First-principles data

Task: estimate the LDA result for a freestanding sheet of ordered MoSe0.5S1.5 (+1.2% uniaxial strain along the shortest lattice vector).
Answer: conduction-band effective mass 0.48 m₀

Q: What does PBEsol give for BaMoSe4 [I41/a]?
A: The conduction-band effective mass is 1.12 m₀.

Q: What does PBEsol give for monoclinic Sr2HfSnO6 [C2/m] (under 12 GPa) (remark: doubtful)?
A: The conduction-band effective mass is 0.52 m₀.

Q: What does r2SCAN give for MnTiO3-II (under 2 GPa) (remark: doubtful)?
A: The conduction-band effective mass is 2.59 m₀.

Task: estimate the vdW-DF2 result for monoclinic CdHgCl2Br2 [P2_1/m] ([010] axis strained by +1.6%, remaining dimensions unchanged).
Answer: conduction-band effective mass 0.34 m₀

Q: What does PBE give for trigonal BaAlSiH [P3m1] ((0001) in-plane biaxial strain of +0.5%)?
A: The conduction-band effective mass is 0.28 m₀.

Q: What does r2SCAN give for monoclinic Li4TiCO6 [C2] ((001) in-plane biaxial strain of -2%) (remark: doubtful)?
A: The conduction-band effective mass is 6.22 m₀.

Task: estimate the PBE result for a freestanding sheet of SnGePCl (remark: doubtful: the k-points may have missed a band edge, or a crossing of bands).
Answer: conduction-band effective mass 0.49 m₀

Task: estimate the PBEsol result for a sheet of Ge4P2BrCl.
Answer: conduction-band effective mass 0.50 m₀

Q: What does optB88-vdW give for trigonal WMo3Se6Te2 [P3m1]?
A: The conduction-band effective mass is 0.81 m₀.

Q: What does PBEsol give for InZnSiN3 [Cc] (+2.4% biaxial strain in the (001) plane)?
A: The conduction-band effective mass is 0.21 m₀.

Q: What does LDA give for tetragonal Ca2TiSnO6 [P4/mmm]?
A: The conduction-band effective mass is 0.61 m₀.

Q: What does PBEsol give for trigonal ordered Hg0.5Zn0.5S [P3m1] ((11-20) in-plane biaxial strain of +1%)?
A: The conduction-band effective mass is 0.06 m₀.

Q: What does GFN1-xTB (tight binding) give for SnSi4C5 [I-4m2]?
A: The conduction-band effective mass is 0.44 m₀.

Task: estimate the r2SCAN result for rhombohedral Y2ScGaN4 [R-3m].
Answer: conduction-band effective mass 0.35 m₀

Q: What does PBE give for mcconnellite (CuCrO2) (remark: not the ground state)?
A: The conduction-band effective mass is 0.74 m₀.